Simulation summary

Calculations on half-Heusler TaCoSb with DFT-r2SCAN yield an rms Fermi velocity of 3.54 10⁵ m/s, a plasma frequency along the a axis of 4.18 eV, a plasma energy along the b direction of 4.18 eV and an intraband plasma frequency for c-axis polarisation of 4.18 eV.